## SiCl2 adsorbed on Rh(211)
RPBE//rev-vdW-DF2 results
remark: the same calculation in rev-vdW-DF2 missed its lab check on binding energies; some starts fell apart, so it may be short-lived
adsorption Gibbs free energy ΔG_ads(T, p) at T = 200 °C and p = 10 Pa, harmonic approximation: -1.51 eV
adsorption Gibbs free energy ΔG_ads(T, p) at T = 300 °C and p = 10 Pa, harmonic approximation: -1.25 eV
adsorption Gibbs free energy ΔG_ads(T, p) at T = 400 °C and p = 10 Pa, harmonic approximation: -0.99 eV